Calculated properties

KCd$_2$InSe$_4$ (space group I$\bar{4}$2m); DFT-r2SCAN; computed E$_g$^dir: 1.070 eV
Ba$_2$SrMg$_6$N$_6$ (space group P$\bar{3}$1m); PET-OMat-S+D3(BJ) (machine-learned potential); v$_t$ (polycrystal): 3.997 km s⁻¹; Debye temperature (elastic): 530.2 K
rhombohedral molybdenum(IV) sulfide, uniaxial [1$\bar{1}$00] strain of +1%; HSE06+D3; computed E$_g$^dir: 2.226 eV; total energy per atom referenced to zero strain: 1.139 meV/atom; σ$_{uniaxial}$ (tensile > 0): 2.232 GPa
V$_2$In (space group I4/mmm), uniaxial [001] strain of +1.5%; DFT-r2SCAN; density of electronic states g(E) within roughly 0.2 eV on either side of the Fermi level: 0.633 states/eV per atom; average v$_F$: 3.842 10⁵ m/s; direction-averaged Drude plasma frequency: 4.187 eV; Drude plasma frequency for light polarized in the basal plane: 4.922 eV; orientation-averaged ρλ product: 12.30 10⁻¹⁶ Ω m²; basal-plane ρλ: 8.892 10⁻¹⁶ Ω m²